Relaxed structures from a DFT study of the reaction Si-O + CH3OH → Si-OCH3 + H-O of one molecule with one Si-O bond in organosilicate glass (SiCOH) with one methyl group to each Si (modelled as Si22C22O33H66)

They can include metastable forms, forms that only their symmetry keeps from distorting, and reference structures, such as a clean host or a free molecule. Many lattices were held, and may come from another functional. Learned potentials proposed many of the starting structures, and made any amorphous part.

A cell of the film with the gas or its products, at a minimum along the reaction's path (23 C, 70 H, 34 O and 22 Si atoms), relaxed in r2SCAN+rVV10:
149
Lattice="11.9226 0.101 -0.072 0.0994 11.7058 -0.0318 -0.0716 -0.0326 11.9666" pbc="T T T"
O 4.636 4.686 -0.02
H 9.358 7.505 -0.039
O 0.69 1.476 0.228
O 2.233 3.629 0.16
O 6.159 0.181 0.295
Si 4.569 0.536 0.358
O 4.411 2.135 0.473
Si 3.74 3.586 0.774
Si 10.1 10.625 0.816
O 7.061 4.603 1.044
O 8.477 10.631 1
H 2.768 8.452 1.117
H 4.238 7.465 1.155
O 10.547 0.384 1.274
Si 11.751 1.438 1.527
H 0.241 5.589 1.532
H 2.669 6.735 1.523
H 7.928 7.545 1.53
Si 7.269 11.577 1.526
H 8.34 2.037 1.56
C 3.274 7.638 1.649
H 10.445 8.335 1.699
H 11.947 9.265 1.671
O 4.055 11.538 1.657
O 11.071 2.88 1.837
C 10.871 9.327 1.873
C 7.777 1.446 2.288
O 9.343 4.796 2.31
Si 7.781 5.225 2.355
C 7.61 7.055 2.453
H 6.938 2.062 2.631
C 3.764 3.908 2.584
C 0.142 5.348 2.597
H 6.566 7.328 2.633
O 6.37 10.753 2.626
Si 10.761 4.171 2.762
H 3.421 4.914 2.84
H 1.323 11.451 2.823
H 1.118 5.004 2.95
H 10.737 9.566 2.935
C 0.889 0.779 2.996
H 4.793 3.821 2.951
Si 4.795 10.999 3.02
H 8.436 1.263 3.144
H 1.787 1.399 3.072
H 3.144 3.185 3.122
H 11.812 6.373 3.056
H 8.202 7.464 3.28
Si 3.503 8.115 3.417
O 4.093 9.636 3.488
O 7.073 4.492 3.633
H 0.353 0.844 3.949
H 1.139 8.618 3.988
H 4.89 1.517 4.103
O 4.622 7.138 4.11
O 10.694 3.664 4.313
C 4.551 0.523 4.412
C 1.963 8.056 4.442
H 1.639 7.018 4.575
H 3.509 0.605 4.739
H 1.395 3.443 4.713
Si 7.125 4.722 5.242
H 11.363 7.493 5.169
H 5.147 0.217 5.278
H 2.809 2.63 5.422
H 2.138 8.469 5.443
H 9.624 7.321 5.519
H 6.202 9.325 5.531
C 2.031 3.376 5.606
O 6.624 6.228 5.571
Si 5.244 7.079 5.616
O 8.675 4.668 5.712
H 5.07 3.501 5.842
Si 10.061 3.839 5.799
H 2.516 4.348 5.775
H 6.485 2.43 5.861
H 0.132 11.094 5.926
H 9.227 1.54 5.98
C 10.607 7.525 5.957
C 6.131 3.438 6.104
H 1.889 11.031 6.08
C 5.618 8.764 6.269
H 10.595 8.538 6.373
O 4.157 6.263 6.521
H 4.703 9.329 6.479
H 0.917 0.778 6.638
C 9.823 2.208 6.611
C 0.973 11.39 6.564
O 1.288 2.938 6.737
O 11.067 4.782 6.691
H 10.777 1.716 6.818
H 0.617 3.619 6.928
H 6.219 3.571 7.187
H 6.21 8.697 7.188
Si 10.935 6.304 7.296
H 3.615 1.355 7.495
H 9.293 2.333 7.562
H 4.682 11.649 7.941
O 0.956 9.006 8.016
Si 3.93 6.152 8.131
O 0.412 6.454 8.162
Si 0.82 10.611 8.219
H 8.254 11.243 8.226
C 4.128 0.873 8.334
H 4.043 3.708 8.309
H 2.374 4.237 8.276
O 9.706 6.314 8.365
O 2.877 7.306 8.566
H 4.938 1.533 8.663
C 3.366 4.495 8.652
O 5.359 6.496 8.825
Si 1.314 7.646 8.82
O 11.301 11.039 8.837
O 9.978 8.795 9.149
O 1.998 11.075 9.237
O 7.625 7.676 9.312
C 8.505 11.272 9.291
H 6.147 3.796 9.438
Si 9.211 7.393 9.478
H 5.204 9.576 9.54
H 8.503 0.617 9.619
Si 10.062 10.352 9.632
Si 2.943 0.528 9.701
H 11.223 3.042 9.674
H 3.341 4.457 9.746
H 0.28 4.413 9.831
Si 6.163 7.354 9.941
H 7.667 10.847 9.854
O 2.138 1.877 10.104
H 7.794 3.892 10.082
C 6.749 3.693 10.345
C 11.802 3.682 10.349
C 5.308 8.907 10.4
C 1.087 7.838 10.637
H 6.675 2.657 10.696
H 4.302 8.71 10.782
H 0.089 8.177 10.921
H 1.801 8.596 10.979
O 3.841 11.677 10.981
H 11.115 4.09 11.099
Si 1.216 2.608 11.221
C 9.605 6.76 11.162
H 1.313 6.905 11.167
H 5.865 9.446 11.174
O 10.381 10.322 11.227
O 6.368 6.411 11.254
H 10.678 6.587 11.28
H 9.091 5.814 11.357
Si 6.156 4.85 11.652

A cell of the film with the gas or its products, at a minimum along the reaction's path (23 C, 70 H, 34 O and 22 Si atoms), relaxed in r2SCAN+rVV10:
149
Lattice="11.9226 0.101 -0.072 0.0994 11.7058 -0.0318 -0.0716 -0.0326 11.9666" pbc="T T T"
O 2.434 3.595 0.131
O 6.264 0.096 0.178
O 0.882 1.43 0.248
Si 4.701 0.545 0.328
O 4.658 2.155 0.379
Si 3.961 3.592 0.7
Si 10.304 10.653 0.836
H 8.387 2.197 0.883
O 7.252 4.821 0.941
O 8.673 10.718 0.96
H 4.191 7.05 1.059
H 2.823 8.168 1.155
H 10.637 8.259 1.423
Si 7.468 11.726 1.371
O 10.81 0.321 1.481
Si 0.045 1.347 1.643
O 11.233 2.884 1.74
C 3.346 7.362 1.682
H 8.424 7.619 1.741
H 0.175 9.125 1.738
O 4.254 11.606 1.685
C 7.976 1.71 1.772
H 0.645 5.386 1.806
H 2.65 6.522 1.756
C 11.005 9.227 1.769
H 7.152 2.332 2.135
O 9.536 4.812 2.251
Si 7.981 5.282 2.309
H 8.762 1.702 2.531
C 4.016 3.859 2.517
C 7.901 7.103 2.551
H 6.868 7.46 2.561
O 6.66 11.117 2.66
H 5.058 3.794 2.847
Si 10.882 4.086 2.767
H 3.642 4.836 2.83
C 0.348 5.194 2.844
H 10.768 9.317 2.835
H 1.772 11.704 2.838
H 3.446 3.085 3.041
Si 5.059 10.95 2.96
C 1.143 0.936 3.063
O 4.711 9.386 3.059
H 1.902 1.706 3.232
H 0.066 6.146 3.3
Si 3.885 8.002 3.321
H 1.225 4.803 3.372
O 7.257 4.443 3.511
H 8.367 7.401 3.497
H 0.562 0.823 3.984
O 4.935 6.963 4.037
H 1.753 9.051 4.037
O 10.665 3.398 4.231
H 4.458 1.203 4.377
C 4.467 0.121 4.532
C 2.446 8.31 4.453
H 8.328 1.087 4.624
H 1.887 7.379 4.608
H 3.558 11.529 4.807
H 9.973 0.518 4.937
Si 7.136 4.451 5.133
C 9.177 1.173 5.311
H 9.862 6.323 5.264
H 6.695 9.117 5.316
H 5.251 11.606 5.325
H 6.01 2.298 5.445
H 4.817 3.616 5.363
H 2.76 8.653 5.445
Si 9.775 2.907 5.495
H 11.48 5.626 5.492
Si 5.567 6.961 5.547
H 11.269 7.381 5.504
O 6.876 5.99 5.592
C 5.807 3.333 5.733
O 8.552 3.939 5.751
C 10.809 6.431 5.802
H 0.202 10.668 5.963
H 0.68 2.928 6.055
C 6.041 8.66 6.067
H 5.155 9.298 6.174
H 1.951 10.701 6.221
H 8.861 0.781 6.284
H 0.897 0.466 6.492
O 4.409 6.296 6.476
C 0.996 11.086 6.591
O 10.701 3.011 6.849
H 5.78 3.369 6.827
C 0.192 3.073 7.026
H 6.572 8.643 7.022
H 0.417 4.08 7.392
H 3.765 1.238 7.486
H 2.689 4.082 7.6
Si 10.542 6.454 7.626
H 0.579 2.35 7.751
H 9.953 4.302 7.873
Si 3.823 6.237 7.983
O 2.582 7.29 8.048
O 9.652 7.763 7.977
H 4.803 11.577 8.084
O 9.767 5.177 8.262
C 4.211 0.811 8.39
C 3.275 4.534 8.405
O 0.09 6.453 8.426
Si 0.747 10.604 8.352
O 0.625 8.998 8.475
H 4.126 3.878 8.608
H 4.99 1.5 8.737
O 11.291 11.367 8.825
Si 1.203 7.541 8.881
O 4.997 6.682 9
H 8.844 1.448 9.062
O 7.274 7.99 9.108
O 9.038 9.949 9.235
H 6.431 4.196 9.263
H 2.659 4.538 9.309
Si 8.856 8.33 9.269
O 2.012 11.075 9.26
Si 2.967 0.523 9.719
H 4.479 9.49 9.748
Si 10.028 11.101 9.816
H 11.222 3.112 9.885
C 8.982 0.961 10.034
O 2.161 1.902 10.032
H 8.024 4.189 10.014
H 0.301 4.461 9.976
Si 5.954 7.568 9.959
C 6.963 3.989 10.198
H 6.846 2.927 10.439
H 7.991 0.762 10.455
C 11.879 3.722 10.514
C 5.097 9.069 10.547
H 9.497 1.674 10.686
C 1.571 7.441 10.679
H 9.393 6.476 10.771
C 9.486 7.567 10.824
H 5.821 9.832 10.843
H 2.265 8.249 10.931
H 2.052 6.494 10.952
H 10.535 7.818 10.994
O 3.72 0.011 11.07
Si 1.336 2.61 11.247
O 6.398 6.622 11.21
O 10.631 10.545 11.232
H 11.269 4.13 11.328
H 0.682 7.558 11.306
H 4.444 8.875 11.402
Si 6.312 5.036 11.562
H 8.901 7.917 11.679
O 4.743 4.688 11.869

A cell of the film after the reaction (23 C, 70 H, 34 O and 22 Si atoms), relaxed in r2SCAN+rVV10:
149
Lattice="11.9226 0.101 -0.072 0.0994 11.7058 -0.0318 -0.0716 -0.0326 11.9666" pbc="T T T"
O 2.458 3.468 0.149
O 6.345 11.634 0.189
Si 4.693 0.425 0.345
O 0.774 1.411 0.252
O 4.691 2.039 0.311
Si 4.001 3.472 0.673
H 8.312 2.149 0.791
O 7.216 4.841 0.97
H 4.248 7.04 1.021
Si 10.319 10.627 1.024
H 2.836 8.106 1.063
O 8.686 10.696 1.096
Si 7.444 11.689 1.422
Si 11.911 1.505 1.608
C 3.37 7.323 1.613
O 10.822 0.307 1.655
C 7.904 1.711 1.707
O 11.107 2.916 1.692
H 0.679 5.369 1.712
H 2.707 6.455 1.675
H 10.562 8.245 1.65
O 4.234 11.573 1.737
H 8.274 7.714 1.799
H 0.14 9.052 1.943
H 7.067 2.339 2.025
C 10.973 9.201 1.986
O 9.542 4.959 2.193
Si 7.964 5.335 2.313
H 8.686 1.773 2.467
C 4.104 3.733 2.488
C 7.794 7.143 2.599
H 6.746 7.447 2.637
Si 10.849 4.162 2.7
H 5.157 3.833 2.772
H 3.592 4.635 2.831
C 0.374 5.198 2.751
O 6.639 11.158 2.75
H 1.844 0.374 2.908
H 3.694 2.87 3.023
O 4.781 9.305 3.01
Si 5.043 10.894 3.001
C 1.148 1.198 3.096
H 10.747 9.31 3.052
H 0.132 6.166 3.198
H 1.744 2.101 3.259
H 1.233 4.777 3.285
Si 3.858 7.978 3.263
O 7.328 4.438 3.52
H 8.262 7.438 3.545
H 1.778 9.185 3.871
H 0.599 0.985 4.019
O 4.808 6.888 4.04
O 10.621 3.531 4.187
C 2.4 8.409 4.333
H 4.228 1.025 4.516
H 1.768 7.527 4.49
H 8.324 1.178 4.582
C 4.458 11.65 4.575
H 9.988 0.618 4.766
H 3.491 11.219 4.857
Si 7.122 4.401 5.132
C 9.209 1.239 5.222
H 6.054 2.197 5.158
H 4.836 3.48 5.328
H 9.798 6.487 5.344
H 2.699 8.764 5.326
H 11.415 5.76 5.409
H 6.455 9.038 5.383
H 5.16 11.458 5.392
Si 9.784 2.977 5.459
H 11.238 7.518 5.509
C 5.845 3.168 5.616
O 6.728 5.899 5.615
Si 5.399 6.844 5.563
O 8.544 3.967 5.803
C 10.788 6.563 5.806
H 0.541 10.728 5.802
H 0.709 2.936 5.903
C 5.856 8.53 6.147
H 8.952 0.792 6.189
H 4.968 9.142 6.344
H 1.652 0.202 6.356
O 4.221 6.138 6.443
H 11.85 0.631 6.533
C 0.79 11.453 6.584
H 5.862 3.03 6.703
O 10.765 3.051 6.778
C 0.256 3.17 6.872
H 0.462 4.216 7.121
H 6.452 8.477 7.062
H 3.957 1.236 7.592
H 0.693 2.532 7.645
Si 10.662 6.517 7.645
H 10.049 4.359 7.842
Si 3.888 6.079 8.034
O 0.905 9.003 7.967
H 2.404 4.11 8.059
O 9.836 7.824 8.131
Si 0.831 10.602 8.225
H 5.04 11.638 8.25
H 4.094 3.655 8.309
O 9.908 5.222 8.272
O 0.253 6.488 8.354
O 2.781 7.212 8.362
C 4.36 0.829 8.525
C 3.336 4.408 8.543
O 5.257 6.456 8.813
Si 1.289 7.658 8.802
H 5.052 1.568 8.945
O 11.42 11.085 8.988
H 9.104 1.388 9.146
O 7.391 7.912 9.124
O 2.146 10.994 9.105
H 6.493 4.047 9.302
Si 8.944 8.273 9.407
H 4.548 9.349 9.414
O 9.073 9.896 9.478
H 3.179 4.388 9.626
Si 3.027 0.429 9.733
H 11.302 3.15 9.789
Si 6.018 7.445 9.85
H 0.478 4.426 9.923
Si 10.15 10.999 9.988
C 9.217 0.929 10.135
O 2.149 1.758 10.063
H 8.087 4.155 10.052
C 7.035 3.915 10.244
C 5.034 8.919 10.295
H 6.969 2.862 10.539
C 0.047 3.615 10.519
H 8.216 0.806 10.561
C 1.258 7.988 10.612
H 5.688 9.681 10.728
H 9.777 1.63 10.763
H 9.329 6.338 10.836
H 0.345 8.502 10.926
H 2.094 8.649 10.864
C 9.482 7.417 10.951
H 4.254 8.691 11.026
O 3.79 11.561 11.081
Si 1.336 2.531 11.243
H 11.348 4.169 11.228
O 6.362 6.566 11.179
H 1.361 7.065 11.193
H 10.534 7.583 11.19
O 10.702 10.481 11.437
Si 6.317 4.984 11.558
O 4.753 4.581 11.829
H 8.875 7.754 11.796

A cell of the film after the gas was taken out (22 C, 66 H, 33 O and 22 Si atoms), relaxed in r2SCAN+rVV10:
143
Lattice="11.9226 0.101 -0.072 0.0994 11.7058 -0.0318 -0.0716 -0.0326 11.9666" pbc="T T T"
O 4.551 4.714 -0.036
O 2.167 3.607 0.118
O 0.731 1.381 0.234
O 6.122 0.199 0.413
Si 4.537 0.571 0.479
O 4.375 2.173 0.504
Si 3.662 3.613 0.766
Si 10.023 10.554 0.836
O 6.959 4.569 1.067
H 2.979 8.755 1.117
O 8.414 10.597 1.109
O 10.516 0.323 1.182
H 4.581 8.006 1.19
H 3.134 7.004 1.344
Si 11.734 1.345 1.497
H 0.152 5.561 1.522
H 8.023 7.437 1.463
H 8.367 2.02 1.577
C 3.569 7.974 1.611
H 11.9 9.212 1.646
Si 7.245 11.592 1.632
O 11.086 2.802 1.79
H 10.395 8.294 1.764
O 4.03 11.65 1.816
C 10.835 9.286 1.898
C 7.82 1.457 2.338
O 9.271 4.612 2.293
Si 7.747 5.158 2.353
C 7.713 6.997 2.414
C 3.634 3.991 2.566
C 0.043 5.307 2.583
H 6.701 7.35 2.632
H 7.011 2.099 2.702
Si 10.726 4.066 2.735
H 3.267 5.002 2.764
O 6.338 10.833 2.773
H 1.334 11.369 2.787
C 0.799 0.65 3.004
H 4.655 3.94 2.962
H 1.024 5.003 2.957
H 11.661 6.313 3.046
H 10.751 9.548 2.959
H 3.011 3.285 3.126
H 1.627 1.335 3.215
H 8.508 1.278 3.172
H 8.37 7.38 3.203
Si 4.78 11.15 3.188
Si 3.613 8.271 3.434
O 7.007 4.506 3.658
O 4.037 9.83 3.724
H 1.189 8.531 3.846
H 0.174 0.596 3.901
O 4.777 7.329 4.099
H 5.042 1.684 4.176
O 10.707 3.535 4.28
H 1.757 6.924 4.34
C 2.015 7.987 4.319
C 4.6 0.743 4.52
H 3.562 0.944 4.807
H 11.477 7.53 5.14
Si 7.173 4.781 5.256
H 5.139 0.427 5.419
H 9.727 7.323 5.403
H 2.089 8.329 5.359
O 8.747 4.694 5.62
O 6.725 6.309 5.566
Si 5.362 7.188 5.613
H 6.328 9.431 5.627
Si 10.115 3.833 5.766
H 5.137 3.586 5.941
C 10.684 7.533 5.892
H 9.205 1.566 6.065
H 6.564 2.54 6.074
H 0.128 11.339 6.09
C 6.195 3.56 6.221
H 1.885 11.208 6.221
H 10.635 8.536 6.329
C 5.749 8.838 6.344
O 4.233 6.361 6.453
O 11.149 4.782 6.592
H 4.835 9.394 6.581
C 9.799 2.261 6.67
C 0.981 11.533 6.749
H 0.951 0.909 6.937
H 10.721 1.75 6.959
Si 10.973 6.281 7.213
H 6.27 3.797 7.287
H 6.349 8.729 7.252
H 3.716 1.145 7.577
H 9.237 2.473 7.586
H 2.242 4.344 7.81
H 3.866 3.671 8.05
Si 3.897 6.139 8.029
O 0.95 9.017 8.001
O 0.404 6.459 8.149
O 9.701 6.272 8.238
H 8.275 11.246 8.175
H 4.804 11.517 8.165
C 3.189 4.476 8.345
Si 0.814 10.599 8.328
C 4.192 0.739 8.475
O 2.873 7.305 8.5
H 4.955 1.454 8.802
O 5.286 6.347 8.849
Si 1.315 7.642 8.791
O 11.296 10.981 8.96
O 9.912 8.744 9.082
O 7.588 7.537 9.225
C 8.481 11.242 9.251
H 2.989 4.362 9.416
Si 9.187 7.31 9.377
H 5.217 9.483 9.406
O 2.006 10.983 9.365
H 5.999 3.68 9.496
H 8.491 0.577 9.609
Si 9.997 10.274 9.64
H 11.146 2.843 9.702
Si 2.955 0.443 9.808
H 0.168 4.239 9.755
H 7.608 10.824 9.765
Si 6.133 7.259 9.893
O 2.14 1.821 10.095
H 7.674 3.836 10.053
C 11.729 3.53 10.326
C 5.306 8.848 10.293
C 6.647 3.629 10.376
C 1.105 7.817 10.613
H 4.297 8.683 10.68
H 6.614 2.608 10.774
H 0.104 8.144 10.904
C 9.618 6.659 11.047
H 1.815 8.57 10.972
H 5.871 9.406 11.048
H 11.055 3.957 11.076
H 10.689 6.445 11.112
H 1.331 6.874 11.126
O 3.795 11.642 11.137
Si 1.187 2.532 11.209
O 6.355 6.374 11.243
O 10.213 10.164 11.247
H 9.077 5.733 11.265
Si 6.083 4.826 11.659
H 9.368 7.383 11.827

A cell of the film with the gas or its products, at a minimum along the reaction's path (23 C, 70 H, 34 O and 22 Si atoms), relaxed in r2SCAN+rVV10:
149
Lattice="11.9226 0.101 -0.072 0.0994 11.7058 -0.0318 -0.0716 -0.0326 11.9666" pbc="T T T"
O 2.237 3.665 0.085
O 0.785 1.45 0.216
O 6.152 0.209 0.254
Si 4.572 0.598 0.375
O 4.432 2.2 0.43
Si 3.732 3.642 0.73
Si 10.116 10.611 0.746
O 8.491 10.665 0.946
O 7.047 4.618 1.046
H 2.987 8.75 1.097
O 10.594 0.364 1.187
H 4.5 7.829 1.15
H 8.395 2.107 1.35
H 2.957 7.009 1.41
Si 7.316 11.659 1.446
Si 11.813 1.387 1.493
H 8.078 7.487 1.494
H 10.501 8.302 1.534
C 3.51 7.933 1.608
H 11.961 9.289 1.642
H 0.35 5.534 1.665
O 4.119 11.668 1.731
O 11.167 2.835 1.828
C 10.875 9.298 1.788
C 7.845 1.554 2.118
O 9.355 4.664 2.282
Si 7.823 5.195 2.347
H 7.014 2.189 2.443
C 7.754 7.029 2.432
C 3.708 3.976 2.539
H 6.724 7.349 2.622
O 6.46 10.882 2.631
C 0.126 5.314 2.715
H 1.431 11.381 2.718
Si 10.782 4.088 2.781
H 3.344 4.985 2.756
H 10.657 9.466 2.849
H 4.728 3.913 2.935
C 0.908 0.661 2.966
H 8.52 1.418 2.97
H 3.079 3.262 3.081
H 11.693 6.338 3.113
Si 4.894 11.17 3.085
H 1.745 1.335 3.176
H 1.06 5.02 3.204
H 8.373 7.427 3.244
Si 3.646 8.302 3.413
O 7.089 4.508 3.64
O 4.193 9.835 3.623
H 7.797 9.9 3.641
H 0.3 0.589 3.874
H 1.256 8.749 3.894
H 5.224 1.677 4.109
O 4.77 7.318 4.083
O 10.686 3.521 4.31
C 2.057 8.155 4.348
O 8.465 9.655 4.304
C 4.746 0.747 4.432
H 1.729 7.111 4.379
H 9.6 11.417 4.401
H 3.713 0.98 4.713
C 8.868 10.833 4.984
H 11.497 7.576 5.113
Si 7.197 4.789 5.243
H 8.013 11.485 5.216
H 5.261 0.396 5.333
H 9.747 7.446 5.415
H 2.177 8.49 5.385
O 6.727 6.311 5.539
Si 5.365 7.185 5.597
O 8.755 4.706 5.668
H 6.377 9.398 5.652
Si 10.133 3.861 5.803
H 5.147 3.569 5.866
C 10.724 7.598 5.885
H 9.339 10.53 5.924
H 0.189 11.319 5.943
H 6.586 2.547 6.062
H 1.945 11.218 6.108
H 9.218 1.614 6.19
C 6.196 3.563 6.181
H 10.729 8.598 6.329
C 5.734 8.834 6.336
O 4.244 6.347 6.439
H 4.82 9.408 6.521
O 11.181 4.838 6.577
C 1.027 11.545 6.611
H 0.979 0.926 6.768
C 9.847 2.312 6.754
H 10.773 1.792 7.013
H 6.231 3.815 7.246
Si 11.006 6.339 7.196
H 6.284 8.719 7.275
H 3.734 1.225 7.511
H 9.326 2.549 7.688
H 2.239 4.381 7.844
O 0.995 9.063 7.937
Si 3.916 6.161 8.021
H 3.861 3.699 8.071
O 0.437 6.512 8.138
H 4.792 11.575 8.1
O 9.738 6.328 8.227
Si 0.832 10.652 8.21
H 8.231 11.299 8.172
C 4.196 0.805 8.411
C 3.193 4.513 8.366
O 2.911 7.352 8.476
H 4.97 1.504 8.748
O 5.31 6.364 8.836
Si 1.354 7.703 8.756
O 11.288 11.044 8.783
O 9.918 8.815 9.041
O 7.603 7.589 9.177
C 8.494 11.313 9.235
Si 9.203 7.378 9.343
O 1.985 11.076 9.274
H 3.007 4.413 9.44
H 5.176 9.491 9.392
H 6.071 3.716 9.482
H 8.514 0.653 9.571
Si 10.033 10.356 9.559
Si 2.947 0.515 9.735
H 11.148 2.946 9.74
H 0.187 4.331 9.772
H 7.651 10.898 9.8
Si 6.161 7.291 9.864
O 2.149 1.895 10.049
H 7.749 3.888 10.025
C 11.757 3.623 10.349
C 5.312 8.864 10.279
C 6.726 3.67 10.357
C 1.141 7.919 10.572
H 4.321 8.678 10.702
H 6.705 2.649 10.753
H 0.142 8.259 10.854
H 1.855 8.675 10.918
C 9.619 6.757 11.028
H 5.89 9.441 11.01
H 11.111 4.056 11.12
H 10.699 6.636 11.149
H 1.359 6.985 11.104
O 3.781 11.685 11.059
Si 1.227 2.605 11.188
H 9.149 5.787 11.218
O 6.418 6.414 11.214
O 10.358 10.298 11.151
Si 6.162 4.867 11.642
H 9.262 7.45 11.794
O 4.561 4.717 11.921

A cell of the film with the gas or its products, at a minimum along the reaction's path (23 C, 70 H, 34 O and 22 Si atoms), relaxed in r2SCAN+rVV10:
149
Lattice="11.9226 0.101 -0.072 0.0994 11.7058 -0.0318 -0.0716 -0.0326 11.9666" pbc="T T T"
Si 10.212 10.903 0.475
O 0.863 1.926 0.587
Si 4.052 3.622 0.619
O 10.483 0.766 0.708
O 4.538 2.069 0.712
O 8.601 10.752 0.703
O 7.433 4.235 0.938
O 6.068 11.552 0.863
Si 4.471 0.478 0.986
H 0.251 5.716 1.022
H 7.499 7.53 1.115
H 5.947 6.744 1.409
H 0.328 9.791 1.425
Si 11.482 1.808 1.453
H 10.893 8.774 1.506
H 2.702 9.444 1.505
O 10.686 3.22 1.614
H 3.181 7.74 1.573
H 4.414 9.01 1.567
C 11.188 9.824 1.613
H 8.187 1.987 1.715
Si 7.461 11.376 1.68
C 6.947 6.911 1.825
C 3.42 8.745 1.945
Si 7.767 5.293 2.13
C 0.264 5.513 2.098
O 9.385 5.446 2.243
H 3.811 5.464 2.238
C 3.998 4.386 2.291
H 1.208 5.01 2.326
O 3.853 0.205 2.441
C 7.896 1.257 2.474
Si 10.739 4.587 2.506
H 0.259 6.475 2.62
H 6.809 7.474 2.75
H 11.082 10.103 2.666
H 4.94 4.233 2.826
O 7.165 10.229 2.843
H 3.193 3.94 2.885
H 8.837 8.982 2.899
H 0.833 0.256 3.061
H 8.76 1.108 3.132
H 7.091 1.69 3.076
C 0.106 1.069 3.167
O 7.219 4.618 3.508
C 8.222 9.587 3.57
H 11.185 0.81 3.694
H 0.577 1.879 3.73
Si 3.401 8.765 3.796
H 6.287 11.105 3.992
Si 4.057 0.039 4.059
O 10.834 4.149 4.07
H 0.983 8.476 4.103
H 8.853 10.326 4.082
O 4.726 7.915 4.268
H 7.768 8.933 4.318
H 3.71 2.393 4.391
H 1.835 6.94 4.378
O 3.486 10.303 4.38
O 5.626 0.055 4.491
C 1.881 8.022 4.539
H 2.249 1.535 4.912
C 3.337 1.503 4.909
Si 7.263 4.987 5.096
H 11.164 7.325 5.053
O 6.737 6.52 5.286
H 9.229 1.822 5.412
Si 10.193 4.087 5.564
O 8.812 4.949 5.587
Si 5.398 7.38 5.647
H 1.85 8.204 5.619
H 5.215 3.805 5.734
H 6.615 2.723 5.763
H 3.687 1.564 5.943
H 9.643 7.621 5.915
C 6.272 3.736 6.004
C 10.732 7.576 6.027
H 10.855 1.782 6.125
C 9.916 2.344 6.088
H 6.106 9.691 6.103
H 1.071 11.35 6.109
O 4.333 6.354 6.35
H 11.097 8.563 6.323
O 11.214 4.813 6.601
C 5.798 8.834 6.712
H 2.734 11.265 6.675
C 1.717 11.524 6.977
H 9.477 2.321 7.092
H 6.36 3.886 7.085
H 1.582 0.886 7.253
Si 11.15 6.29 7.29
H 4.895 9.145 7.253
H 6.586 8.624 7.44
H 2.441 4.199 7.6
H 4.063 3.489 7.755
H 8.526 11.271 7.771
Si 4.119 5.956 7.916
O 1.349 8.93 8.045
C 3.401 4.277 8.122
O 0.674 6.411 8.076
H 4.204 0.74 8.214
Si 1.179 10.506 8.396
O 10.014 6.248 8.464
O 5.582 6.075 8.626
O 3.158 7.076 8.593
O 11.539 10.949 8.611
Si 1.613 7.517 8.81
C 8.724 11.353 8.845
O 10.041 8.816 8.912
H 8.742 0.706 9.123
O 7.769 7.521 9.109
H 5.11 11.138 9.063
C 4.48 0.383 9.211
H 3.226 4.093 9.188
Si 10.203 10.377 9.33
Si 9.371 7.411 9.398
H 7.839 10.982 9.376
H 6.862 2.809 9.451
H 0.568 4.162 9.496
H 5.183 1.106 9.637
O 2.083 10.774 9.73
H 11.355 2.96 9.794
Si 6.458 6.818 9.774
H 4.991 8.767 9.962
Si 3.005 0.209 10.302
O 2.195 1.618 10.338
C 0.131 3.577 10.312
H 8.368 2.887 10.383
C 7.276 2.826 10.464
C 1.349 7.681 10.626
O 7.074 5.666 10.742
C 5.454 8.073 10.672
H 11.472 4.359 10.87
H 0.446 8.247 10.874
O 10.459 10.418 10.932
H 7.03 1.878 10.955
H 2.198 8.233 11.044
H 1.307 6.701 11.115
C 9.73 7.091 11.177
H 4.644 7.598 11.234
Si 1.416 2.69 11.277
Si 6.669 4.262 11.435
H 10.794 7.212 11.386
H 6.061 8.658 11.371
H 9.436 6.08 11.466
O 5.048 4.317 11.6
H 9.184 7.793 11.817
O 3.571 11.48 11.777
O 2.527 3.727 11.87
